H interstitial near the Si(001) interface with Al2O3, 0.0 Å into the amorphous Al2O3 from interface 2, the lower (001) face of Si against Al2O3, bonded to 1 Si at charge +1, bonded to 1 Si at charge -1 by hybrid DFT (HSE06) (remark: one site in one model; its rebonding leaves an atom further out short of a bond; this method missed its lab check) → effective electron correlation energy, U_eff, of the defect in charge state 0 -1.52 eV
reaction Zr(CH3O)(MeCp)2(CH3)(g) + 25/6 AlH3(N(CH3)3)(g) → ZrAl3(s) + 7/6 Al(MeCp)(g) + cyclo[C(CH2)CHCHCHCH](g) + 25/6 N(CH3)3(g) + CO(g) + 55/6 H2(g) by optB88-vdW//rev-vdW-DF2 (remark: this method missed its lab check, putting depositions too far uphill) → reaction energy (electronic) 6.72 eV, free energy change of the reaction at 200 °C, 1 bar of each gas -1.09 eV, free energy change of the reaction at 300 °C, 1 bar of each gas -2.51 eV, free energy change of the reaction at 400 °C, 1 bar of each gas -3.94 eV
Nb on Hf's site near the interface of amorphous HfO2 on amorphous InGaZn4O7, 0.8 Å into the amorphous HfO2 from interface 1, at a site bonded to 5 O, Fermi level at the VBM of amorphous InGaZn4O7, against bcc Nb and hcp Hf by hybrid DFT (HSE06) (remark: one site in one model; includes a wider rearrangement of the stack; a hybrid's energy for a metal is a doubtful reference; not checked against measurements) → formation energy, charge state +1 -1.26 eV
O vacancy near the interface of amorphous HfO2 on single-layer WS2, 3.0 Å into the amorphous HfO2 from interface 2, at a site bonded to 4 Hf by HISS (remark: one site in one model; one charge is only metastable; the same calculation in HSE06 missed its lab check) → E(+1/0) − E_v, 1L-WS2 2.56 eV
amorphous ternary oxide containing indium and gallium in a mole ratio of 1 to 2, H atom (neighbours Ga at 1.68 Å (which has 3 O), Ga at 1.97 Å (4 O); nearest O at 2.64 and 2.72 Å) at an O vacancy holding two H (charge +2; as one H on metal and a hydroxyl; the missing O was bonded to 3 Ga; nearest metals Ga at 2.0 Å, Ga at 2.1 Å, Ga at 2.3 Å, Ga at 2.8 Å and Ga at 3.1 Å) by DFT (r2SCAN) (remark: such values missed their lab check, which had only other elements; a learned potential made the glass) → ²H QCC (C_Q) 0.060 MHz, quadrupole asymmetry parameter η 0.18
tetragonal GaAlSb2 (space group P-4m2), K dopant on a Ga site (KGa), an ordered alloy by DD-RSH-CAM (remark: a charge may not be stable) → 300 K emission peak width (FWHM) for capture of a CBM electron by the -1 charge state 0.29 eV
β-Si3N4 (space group P6_3/m), Tc dopant on a Si site (TcSi), charge +1, spin 1, about Cs symmetry, nucleus: Si with 4 N at 1.71 to 1.75 Å, 2.95 Å from the atom with the most spin by hybrid DFT (HSE06) (remark: the isotropic part lacks core polarization) → A_iso(²⁹Si) -16.4 MHz, anisotropic ²⁹Si hyperfine constant b (A∥ = a + 2b) -1.36 MHz
rock salt MgO, Hf dopant on a Mg site (HfMg), charge +1, 1 unpaired electron by DFT-PBEsol (remark: the force constants are rough; sensitive to a small gap between the defect's levels) → Hf–O bond-stretching stiffness for each of the 2 O atoms closest to Hf 6.8 eV/Å², Hf–O stretching force constant for the 3rd to 6th nearest O atoms 6.8 eV/Å²
corundum-type Ga2O3, K dopant on a Ga site (KGa) by DFT (r2SCAN) (remark: this charge state isn't settled) → d_NN(K–O) at q = +3 2.31 angstrom, K dopant offset from the lattice site at q = +3 1.00 angstrom, d_NN(K–O) at q = +2 2.17 angstrom, K dopant offset from the lattice site at q = +2 0.58 angstrom, d_NN(K–O) at q = -1 2.20 angstrom, K dopant offset from the lattice site at q = -1 0.49 angstrom
hexagonal TaSi2 (space group P6_222), unsupported nanowire of diameter 0.47 nm with its axis along [0001], made, 8 atoms per repeat, as Ta3Si5 by DFT (r2SCAN) (remark: this method missed its lab check on elements' work functions) → workfunction ϕ 4.53 eV
non-crystalline ZnSnO3, reaction Sn-O + H2O → Sn-OH + H-O of one molecule with one Sn-O bond, at one 2.15 Å bond picked for a low transition state, with the attacked Sn bonded to 6 O, and the leaving O to 2 Sn and 1 Zn at angles of 102° and 103° to the bond by r2SCAN on r2SCAN+rVV10 geometries (remark: the same calculation in r2SCAN+rVV10 missed its lab check on reaction energies; a learned potential made the glass; other bonds change too; the search is unsure in glasses with a metal; the attacked bond doesn't fully break) → E(product) − E(empty glass) − E(free molecule) 0.13 eV
amorphous In-Zn oxide (In:Zn = 5:1), O atom (bonded to 3 In; 3.28 Å from the defect) at an O vacancy (charge +2; the missing O was bonded to 3 In and 1 Zn; nearest metals In at 2.2 Å, In at 2.3 Å, Zn at 2.7 Å, In at 2.7 Å and In at 3.4 Å) by HSE06 on r2SCAN geometries (remark: such values missed their lab check; a learned potential made the glass) → ¹⁷O C_Q 5.08 MHz
transition state of the gas-phase protolysis Mo(N(CH3)2)4 + CH3CH(CH3)OH → Mo(CH3CH(CH3)O)(N(CH3)2)3 + HN(CH3)2, singlet path by ωB97X-D3(BJ) → length of the breaking Mo–N bond 2.12 angstrom, order of the breaking molybdenum-nitrogen bond from Mayer analysis 0.66, length of the breaking H–O bond 1.26 angstrom, order of the breaking hydrogen-oxygen bond from Mayer analysis 0.44, interatomic distance R(Mo-O) of the incipient bond 2.37 angstrom, forming-bond Mo-O Mayer BO 0.32
Sn-doped antipolar orthorhombic Pbca Hf0.5Zr0.5O2 with 6.25% of the cation sites occupied by Sn, clamped to the polar phase's (111) plane at +2% biaxial strain, in its own lowest orientation, one quasi-random Hf15Zr15Sn2O64 cell by DFT (LDA) (remark: not checked against measurements) → minimum pseudocubic lattice parameter 5.022 angstrom, intermediate pseudocubic lattice constant 5.054 angstrom, longest pseudocubic axis 5.237 angstrom
gaseous BCl3(AsH3), name: (arsine)trichloroboron by binary-encounter-Bethe (BEB) theory on G0W0 levels//ωB97X-D3(BJ) (remark: this method missed its lab check) → peak total electron-impact ionisation cross-section 17.7 Å²
Cl-terminated Si0.5Ge0.5(100)-(2×1) with one Cl per dimer atom, etch step (*Ge)(*Si)GeCl2 + H(g) → (*Ge)GeHCl2 + *Si• (H• breaking the Ge-Si back bond, from the Ge side; once the site has reacted with 1 Cl2), at a site with one Ge that starts bonded to Cl at 2.18, Cl at 2.27, Si at 2.44 and Ge at 2.52 Å, whose 2.44 Å bond breaks, 1.22 nm² cell by HSE06-D3(BJ)//r2SCAN+rVV10 with a ωB97M-V cluster correction (remark: r2SCAN+rVV10 missed its lab check on barriers; a lower path may exist; for an etchant aimed at that atom, though a free one may go elsewhere; includes the strain of a crowded layer; one random arrangement of the alloy; semilocal DFT tends to lower or remove radicals' barriers) → activation energy from the adsorbed state 0.17 eV, transition-state energy relative to the separated reactants 0.19 eV, reverse activation energy 1.59 eV, overall activation energy (maximum energy increase from any state to any subsequent state) 0.19 eV
gaseous YCl2(OSiMe3), name: dichloro(trimethylsiloxo)yttrium by PBE0-D3(BJ)//ωB97X-D3(BJ) (remark: not checked against measurements) → ionisation energy (vertical) 9.78 eV, adiabatic IE 9.01 eV, vertical electron affinity 1.10 eV, adiabatic electron affinity EA_ad 1.23 eV, anion vertical electron detachment energy (VEDE) 1.50 eV
parallel-plate capacitor of wurtzite-type Al0.67Sc0.33N(0001) with both Pt(111) plates grounded, 8 cation planes thick, ordered alloy with zigzag chains of the rarer cation, fcc Pt strained to fit the film, abrupt single-domain model, with Sc in place of all the outermost cations at its top interface, at the bottom electrode by PBEsol on r2SCAN+rVV10 geometries (remark: the same calculation in r2SCAN+rVV10 missed its lab check; a band edge may be pinned at the Fermi level; includes any change in the interface's bonding) → ΔΦ_B for electrons (P away from electrode − P toward electrode) -0.14 eV
HfZrO4 (space group Pc), C–Ga complex (CO–GaHf), polar orthorhombic phase, Hf and Zr in alternate (001) planes, charge 0, spin 1/2, on the O site with 2 Hf and 1 Zr at a mean 2.11 Å, about C1 symmetry, nucleus: Ga with 3 O at 1.83 to 1.97 Å and 1 C at 1.90 Å, part of the defect, 1.9 Å from the atom with the most spin by PBEsol on HSE06 geometries (remark: this charge is never the stable one; the isotropic part lacks core polarization) → isotropic hyperfine parameter a(⁶⁹Ga) -208 MHz, axial hyperfine coupling constant b of ⁶⁹Ga (with A∥ = a + 2b) 7.52 MHz
a-InGaZnO (In:Ga:Zn = 1:3:2), O atom (bonded to 2 In, 1 Ga and 1 Zn; to 1 In, 1 Ga and 1 Zn without the defect; 2.66 Å from the defect) at an O vacancy with one H 2.5 Å away (charge -1; as H on metal; the missing O was bonded to 2 In, 1 Ga and 1 Zn; the metals nearest to the vacant site are In at 1.8 Å, In at 1.9 Å, Ga at 2.3 Å, Zn at 2.5 Å and Zn at 3.7 Å) by HSE06 on r2SCAN geometries (remark: such values missed their lab check; a learned potential made the glass; metals trap two of the electrons, and in HSE06 such forms are almost never as stable as charge +1) → ¹⁷O C_Q -2.85 MHz
cubic RuTi (space group Pm-3m), carbon trapped by the titanium vacancy, C next to 4 Ru and 1 Ti by DFT (r2SCAN) → ħω_min of the three C normal modes (frozen host) 48 meV, C vibrational energy ħω (middle of three modes, frozen host lattice) 51 meV, highest of the three localised-mode energies of carbon (frozen host) 51 meV
tetragonal TiAl (space group P4/mmm), L10 structure, in compression along [100], other stresses relaxed by DFT (r2SCAN) (remark: run without spin, though a magnetic state lies lower at the highest stress) → compressive Cauchy stress at a compressive strain of 0.8% 1.01 GPa, compressive Cauchy stress at a compressive strain of 2% 2.35 GPa, compressive Cauchy stress at a compressive strain of 4% 4.17 GPa, compressive Cauchy stress at a compressive strain of 6% 6.06 GPa, compressive Cauchy stress at a compressive strain of 8% 7.94 GPa, compressive Cauchy stress at a compressive strain of 10% 9.48 GPa
Al0.67Sc0.33N in the layered hexagonal phase constrained to stay flat, with As replacing 2.08% of the anions, stress-free, one quasi-random Al32Sc16N47As cell by HSE06 on r2SCAN+rVV10 geometries (remark: not checked against measurements) → VBM relative to wurtzite, aligned at the anions 1.05 eV, conduction-band offset relative to the wurtzite phase, aligned at the anions -0.37 eV
a-InGaZnO (In:Ga:Zn = 2:1:3), O atom (bonded to 2 In and 2 Zn at 1.96 to 2.31 Å), defect-free, quenched sample 7 by HSE06 on r2SCAN geometries (remark: such values missed their lab check; a learned potential made the glass) → ¹⁷O C_Q 1.43 MHz